Computed values

DFT-PBEsol gives AgBGeO4 (I-4) a heat of formation of -1.60 eV per atom.
r2SCAN+rVV10 gives tetragonal GePbCSn (P4̄m2) a heat of formation of 0.76 eV per atom.
DFT (LDA) gives hexagonal PbZnSSe (P6̄m2) a heat of formation of -0.47 eV per atom.
WC predicts that cubic PdMoNbTa (F4̄3m) has a heat of formation of -0.10 eV per atom.
PET-OMat-S (machine-learned potential) gives tetragonal SnSrBa (P4/nmm) a heat of formation of -0.60 eV per atom.
DFT-r2SCAN gives Mg2GeSiP4 (I-4) a heat of formation of -0.46 eV per atom.
DFT-HSE06 predicts that orthorhombic Hf₂ZrC₂ (Immm) has a heat of formation of -0.87 eV per atom.
r2SCAN+SOC gives AgSn2Sb (R3m) (remark: doubtful: it includes the strain energy of another functional's geometry) a heat of formation of 0.17 eV per atom.
DFT-HSE06 gives orthorhombic Co₄Ru₃Ni (C222) (remark: doubtful) a heat of formation of 0.04 eV per atom.
PET-OMat-S (machine-learned potential) gives monoclinic ZnPb₅S₅Te (Cm) a heat of formation of -0.51 eV per atom.
DFT-r2SCAN gives rhombohedral ordered Cd₀.₂₅Zn₀.₇₅S₀.₇₅Se₀.₂₅ (R3m) a heat of formation of -0.89 eV per atom.
DFT-r2SCAN predicts that rhombohedral RhNaSSe (R3m) has a heat of formation of -0.87 eV per atom.
r2SCAN+SOC gives tetragonal ZnRuNbHf (I4/mmm) a heat of formation of -0.27 eV per atom.
PET-OMat-S (machine-learned potential) predicts that orthorhombic AlZrSb₂ (Amm2) has a heat of formation of -0.43 eV per atom.
DFT (LDA) predicts that trigonal ordered In₀.₅Ga₀.₅P₀.₇₅As₀.₂₅ (P3m1) has a heat of formation of -0.27 eV per atom.
DFT-HSE06 predicts that trigonal Ga₆P₂AsSb₃ (P3m1) (remark: doubtful: it includes the strain energy of another functional's geometry) has a heat of formation of -0.30 eV per atom.